Calculated properties

CdCN₂ [I4̄2d, tetragonal] by PBEsol => hole mass (harmonic mean over directions) 1.724 m_e, shear modulus (Hill average) 11.94 GPa, Young's modulus (Hill average) 33.25 GPa, elastic constant C11 50.59 GPa, elastic constant C12 37.65 GPa